Calculated properties

Within rev-vdW-DF2, CN adsorbed on bare Cu(111) (coverage 1.14 per nm², intact) is found to have a shortest C_ads–Cu_surf bond distance of 2.05 angstrom.